Crystal, Symmetry, Case, Theory, Remark, Result
surface reaction BH2OC(CH3)(CHC(CH3)(O))_ads → acac_ads + BH2_ads on Rh(100), -, acac: acetylacetonate, RPBE//rev-vdW-DF2, "not checked against measurements; a lower, chelated state may have been missed", reaction energy (each species adsorbed separately) -0.49 eV
near-interface V_N–H defect in the Al2O3/Al0.25Ga0.75N(0001) stack, -, "1.5 Å deep in Al0.25Ga0.75N, interface 1, Ga-face (0001) Al0.25Ga0.75N/Al2O3", HISS, one site in one model; a metastable level in HSE06; the passivant doesn't stay bonded at the defect; includes a wider rearrangement of the stack; its depth differs with its charge; the same calculation in HSE06 missed its lab check, transition level above valence band of Al0.25Ga0.75N (+4/+3) 3.32 eV; transition level above valence band of Al0.25Ga0.75N (+3/+2) 1.89 eV; transition level above valence band of Al0.25Ga0.75N (+2/+1) 3.79 eV
Ga-Zn-O in the amorphous phase (Ga:Zn at. ratio 1:2), -, "Ga atom (bonded to 4 O; 2.87 Å from the defect) at an O vacancy (charge 0; the missing O was bonded to 2 Ga and 1 Zn; nearest metals Zn at 1.5 Å, Ga at 1.9 Å, Ga at 2.4 Å, Ga at 2.9 Å and Zn at 3.2 Å)", LAK on r2SCAN geometries, such values missed their lab check; a learned potential made the glass; includes a lasting rearrangement of the glass, quadrupole coupling C_Q of ⁷¹Ga 9.0 MHz
monoclinic HfO2, P21/c, "C on O's site next to a vacancy of O, on the O site with 4 Hf neighbours at a mean 2.20 Å and the O site with 3 Hf neighbours at a mean 2.08 Å, net spin 0 μB at charge 0 and 1 μB at charge -1", DFT-r2SCAN, "such barriers missed their lab check, and real ones can be far lower", classical capture barrier from the configuration-coordinate curves (electron capture at charge 0) 0.00 eV; Marcus capture barrier (electron capture at charge 0) 0.00 eV
amorphous Ga2O3, -, "O atom (bonded to 3 Ga; 3.09 Å from the defect) at an O vacancy (charge +2; the missing O was bonded to 4 Ga; nearest metals Ga at 2.1 Å, Ga at 2.1 Å, Ga at 2.3 Å, Ga at 2.4 Å and Ga at 3.1 Å)", DFT-r2SCAN, such values missed their lab check; a learned potential made the glass, quadrupole coupling C_Q of ¹⁷O 6.90 MHz; field-gradient asymmetry η 0.48
180° (100) domain wall of tetragonal Pb0.667Ca0.333TiO3, -, "a random 180-site arrangement, no configurational averaging", LDA on r2SCAN+rVV10 geometries, not checked against measurements; the walls aren't all flat; may not be converged with the cell's length, "mean barrier for the wall to move one step, held flat 173 mJ/m²"
amorphous In-Ga-Zn-O (In:Ga:Zn = 5:1:6), -, "O atom (bonded to 3 In and 1 Zn; 3.92 Å from the defect) at interstitial H (charge -1; as a hydroxyl; nearest metals In at 2.6 Å, In at 2.6 Å, In at 2.6 Å, Ga at 2.7 Å and Zn at 2.9 Å)", HSE06 on r2SCAN geometries, "such values missed their lab check; a learned potential made the glass; it may ionize in a larger cell; metals trap two of the electrons, and in HSE06 such forms are almost never as stable as charge +1; includes a lasting rearrangement of the glass", quadrupole coupling C_Q of ¹⁷O 2.99 MHz
cubic boron arsenide, -, "Sc-on-B substitution (Sc_B), total spin moment of 1 μB in the +1 charge state and 0 μB in the 0 charge state", HISS, it has rearranged away from the named sites, mass-weighted displacement ΔQ between the charge states (+1/0) 5.44 amu^½ Å; largest displacement of an atom between the charge states (+1/0) 0.62 Å
CuCl (110), -, "reaction Cu* + Cl* + C2H6(g) → Cu vacancy + Cu(C2H5)(g) + HCl(g) at a top Cu atom (originally bonded to 3 Cl), periodic surface cell, 1.60 nm² in area", RPBE//r2SCAN+rVV10, "r2SCAN+rVV10 missed its lab check on which materials etch; the whole slab distorted, so it may not be the real surface", overall reaction energy per atom removed 2.91 eV
hydroxylated (101) face of α-cristobalite (SiO2) bearing 4.9 Q³ silanols per nm², -, "etch step (*O)3Si(CH3) + OH(g) → (*O)3Si(CH2•) + H2O(g) (OH• taking H), simulation box with 1.63 nm² in-plane area", HSE06-D3(BJ)//r2SCAN+rVV10, -, "calculated gap of the thin slab with its surface states (before the step) 7.57 eV; highest occupied level of the slab (before the step, relative to vacuum) -8.83 eV; lowest unoccupied level of the slab (before the step, relative to vacuum) -1.27 eV; calculated gap of the thin slab with its surface states (at the transition state) 3.96 eV; calculated gap of the thin slab with its surface states (after the step, with any gaseous product gone) 4.03 eV; highest occupied level of the slab (after the step, with any gaseous product gone, relative to vacuum) -6.94 eV"
RuCp2 adsorbed on bare GaSb(110), -, "coverage 0.63 per nm², intact", ωB97M-V//r2SCAN+rVV10, the same calculation in r2SCAN+rVV10 missed its lab check, adsorption energy (negative if bound) -0.78 eV
bare Ru(0001), -, "band of the Cu-O stretch of O bonded to C and Cu (mixed with the skeletal bend at C bonded to two C and O; one mode per cell) at the reacting site after the step Cu(acac)2 → Cu(acac)* + acac*, 1.0 nm² cell", r2SCAN+rVV10, the product may have lower forms, mean length of the stretching bonds 1.901 Å; Cartesian force constant between the bond's two atoms (along the bond) 6.6 eV/Å²; share of the named motion in the band 22 %
In-Zn-O in the amorphous phase (In:Zn at. ratio 2:1), -, "In atom (bonded to 5 O; to 6 O without the defect; 3.85 Å from the defect) at an O vacancy (charge +2; the missing O was bonded to 2 In and 1 Zn; nearest metals In at 2.4 Å, Zn at 2.6 Å, In at 2.8 Å, In at 3.0 Å and In at 3.1 Å)", DFT-r2SCAN, "not checked against measurements; a learned potential made the glass; without the cell's charged background, about 0.2 eV higher per unit of positive charge; with the core hole its sign may differ", initial-state In 1s binding-energy shift (relative to its element's mean in the defect-free film) 0.01 eV; initial-state In 1s binding-energy shift (relative to the same atom without the defect) 0.20 eV
wurtzite GaN, P63mc, "Li on Ga's site next to interstitial H, charge +1, spin 1, about Cs symmetry, nucleus: H with 1 N at 1.02 Å, part of the defect, 2.79 Å from the atom with the most spin", PBEsol on HSE06 geometries, -, isotropic ¹H hyperfine coupling a -0.34 MHz; axial ¹H hyperfine coupling b (A∥ = a + 2b) 0.92 MHz; net spin on the atom (in its Voronoi cell) 0.002 electrons
Y2Si2O7 in non-crystalline form, -, "one H2O molecule, lowest-energy site in one cell, centered 2.35 Å from the nearest atom of the pristine glass, shortest contact H–O 1.63 Å", r2SCAN+rVV10, "not checked against measurements; a learned potential made the glass; for the intact gas, which may also react with the glass", "solution energy (from the free gas, negative if bound) -0.94 eV; zero-point correction to the solution energy 0.13 eV"
copper dialuminide, "I4/mcm, #140", "freestanding 0.8 nm (100) film, 8-atomic-layer slab with two Al-terminated surfaces, each cleaved 1.09 Å above the underlying Al layer, top side carrying an ordered O adlayer of 3.5 × 10¹⁴ atoms/cm²", PBEsol on rescaled r2SCAN geometries, this method missed its lab check on elements' work functions; partly reconstructed from the ideal cut, work function (mean of the top and bottom faces) 4.26 eV